DFT results

β-silicon nitride, missing Si atom (v_Si), lowest-energy structure taken separately for each charge
functional: DFT (r2SCAN)
remark: not checked against measurements
transition level ε(−/2−) measured from the VBM: 1.12 eV
∂(ε(-1/-2) − E_VBM)/∂P: 2 meV/GPa
pressure dependence of the (-1/-2) level depth below EC, d(EC − ET)/dP: 12 meV/GPa